formula	space group	case	theory	remark	result	observed
ReSnNb2Se8	Cm	+0.75% uniaxial strain along [010]	r2SCAN+rVV10	-	lattice constant a 13.01 Å; unit cell dimension b 3.470 Å; cell length c 12.31 Å; theoretical density 6.800 g/cm^3; mean NN distance 2.578 Å; minimum first-shell coordination distance d_min of Se 2.504 Å	-
ordered Si0.5Ge0.5	P-4m2	+0.5% biaxial strain in the (100) plane	Tersoff (force field)	-	E_strained − E_unstrained 0.619 meV per atom; average in-plane stress (tensile positive) 0.927 GPa	-
HfIr5Al4	P4/mmm	-	GGA-PBEsol	without LO-TO splitting	highest phonon wavenumber at q = 0 (without LO–TO splitting) 439 cm⁻¹	-
FeSbTe	P2_1/c	+2.25% uniaxial strain along [100]	HSE	-	lattice constant a 6.576 Å; unit cell dimension b 6.327 Å; cell length c 6.461 Å; theoretical density 8.382 g/cm^3; mean NN distance 2.507 Å; minimum first-shell coordination distance d_min of Fe 2.464 Å	unstrained FeSbTe (arsenopyrite type, P21/c): density 7.97 g/cm³ (298 K, X-ray density)
Pt7V6	R-3m	-	PET-OMat-S (machine-learned potential)	doubtful: the cell is unstable against strain in DFT	elastic stiffness constant C11 327.4 GPa; elastic stiffness constant C12 141.8 GPa; elastic stiffness constant C13 94.98 GPa; elastic stiffness constant C33 350.3 GPa; elastic stiffness constant C44 -180.0 GPa	-
In3Ni8Ag	R3m	-	PET-OMat-S (machine-learned potential)	-	bulk modulus K 136 GPa	-
Fe7Ni9	I4/mmm	-	r²SCAN	not the ground state; doubtful	total magnetic moment per atom 0.44 μB per atom	-
Au5Co	P4/mmm	+1.5% biaxial strain in the (001) plane	GGA-PBEsol	-	out-of-plane strain normal to (001) -2.427 %	-
Co3PtNb2	R-3m	-	HSE	-	average DOS within approximately ±0.2 eV of the Fermi level 0.488 states/eV per atom	-
ordered Sr0.5Ca0.5P2O4	Cm	-	HSE06+D3(BJ)	-	calculated band gap E_g 4.73 eV	-
C10H10Br2CdN6O2	P-1	on the lattice of C10H10Cl2CdN6O2	DD-r2SCANH	-	calculated band gap E_g 4.61 eV	-
YLuTi2O6	P-3m1	on the lattice of YLuAl2O6	GGA-PBEsol	-	reflectivity at 589 nm 22.23 %; refractive index at a wavelength of 589 nm 1.319; optical extinction coefficient at a wavelength of 589 nm 1.186; refractive index at a wavelength of 193 nm 2.433; optical extinction coefficient at a wavelength of 193 nm 0.752	-
Cu4Ru3	R3m	-	PET-OMat-S (machine-learned potential)	-	elastic stiffness constant C44 67.82 GPa; isotropic Poisson ratio (VRH) 0.310; longitudinal wave velocity of the polycrystalline aggregate 5.401 km/s; polycrystalline transverse sound velocity 2.832 km/s; Debye temperature from elastic wave velocities 401.5 K	-
Co2Cu3Pt3	Pm	-	GGA-PBEsol	-	ΔH_f -0.01 eV per atom	-
Al5In2P6As	R3m	-	r²SCAN	-	ΔH_f -0.60 eV per atom	-
V2TaGe2	P4/mbm	+1% uniaxial strain along [100]	LAK	-	average DOS within approximately ±0.2 eV of the Fermi level 0.645 states/eV per atom; E_strained − E_unstrained -2.256 meV per atom; uniaxial tensile stress (negative in compression) -1.070 GPa	-